cubic C$_{3}$Sc$_{4}$ (I-43d, cubic) was studied in r²SCAN, where its r2SCAN phonon thermal conductivity in the a direction at 300 K from Boltzmann transport theory equals 10.58 W m-1 K-1, its lattice thermal conductivity along the b axis at 300 K (BTE, r2SCAN) equals 10.58 W m-1 K-1, its lattice thermal conductivity along the c axis at 300 K (BTE, r2SCAN) equals 10.58 W m-1 K-1, its phonon MFP at 50% of cumulative κ$_{L}$ at 300 K from the Boltzmann transport equation with r2SCAN equals 18.8 nm, its fractional four-phonon contribution to the inverse lifetime of heat-carrying phonons at 300 K from Boltzmann transport theory at the r2SCAN level equals 12.0 % and its κ$_{L}$ along the highest-κ direction at 300 K (r2SCAN, BTE) equals 10.58 W m-1 K-1. Within r²SCAN, a (100)-oriented monoclinic Ni$_{5}$Ru$_{2}$ surface (C2/c, monoclinic) is found to have a surface energy γ of 2.53 J m⁻². Measurements on MnAl (phase not stated) find a formation enthalpy of -43.4 kJ/mol. Within r²SCAN, tau-manganese aluminum is found to have a heat of formation of -0.32 eV per atom. Within HSE06, trigonal GeInSe$_{3}$ (P-31m, trigonal) is found to have a volume of 28.6 Å³/atom. Within PBEsol, hexagonal CuLaSi (P6$_{3}$/mmc, hexagonal) (wavelength: 633, thickness: 10) is found to have a lowest principal plasma energy of 1.48 eV, an E$_{p}$,mid/E$_{p}$,max of the three principal plasma energies of 1, a spectral reflectance at 633 nm of 43 %, a −ε$_{1}$/ε$_{2}$ at 633 nm of 0.00, a CIE 1976 lightness (L*) of 71 and an a* (CIE 1976 L*a*b*) of 2. pyrochlore lutetium titanate was studied in HSE06, where its calculated band gap E$_{g}$ equals 4.32 eV. Within r²SCAN, monoclinic B$_{2}$HfNi$_{2}$ (C2/c, monoclinic) is found to have a rigidity modulus of 117 GPa and an elastic modulus (E) of 300 GPa. Within an optimally tuned hybrid (PBE-based, with a spin-orbit correction), ilmenite-type magnesium metagermanate is found to have a calculated E$_{g}$^dir − E$_{g}$ (optimally tuned hybrid) of 0.12 eV. Sb3AsS6 (Pmc21) was studied in r2SCAN+rVV10, where its rigidity modulus equals 17 GPa and its elastic modulus (E) equals 41 GPa. tetragonal CuGaGeS$_{4}$ (I-4, tetragonal) was studied in r²SCAN, where its volume equals 20.2 Å³/atom. Li2SiO3 (Cmc21) was studied in at 0 K, r2SCAN, where its maximum r$_{ij}$^S equals 2.15 pm/V, its n³r^S in the optimum orientation equals 9.05 pm/V and its maximum clamped n³r/ε (ε along the applied field) equals 1.25 pm/V. FeSi-type ruthenium monosilicide (P2$_{1}$3, cubic) (temperature: 300, mass of: Si, mass: 72.6) was studied in Boltzmann equation in r2SCAN, with Si's mass set to 72.6, where its share of κ$_{lat}$ due to interband phonon tunnelling at 300 K (r2SCAN, Boltzmann equation, mass substitution on one element) equals 1.51 %, its four-phonon scattering fraction for heat-carrying modes at 300 K from the Boltzmann transport equation with r2SCAN and an altered atomic mass for one element equals 4.1 %, its mean free path above which phonons carry half of the heat at 300 K (Boltzmann transport equation, r²SCAN, altered mass for one element) equals 34.9 nm, its κ$_{ph}$,a (300 K, r2SCAN BTE, modified mass for one atomic species) equals 11.23 W m-1 K-1, its b-axis lattice thermal conductivity at 300 K (BTE, r2SCAN) with the atomic mass of one element changed equals 11.23 W m-1 K-1 and its c-axis lattice thermal conductivity at 300 K from the Boltzmann transport equation in r2SCAN with the atomic mass of one element altered equals 11.23 W m-1 K-1.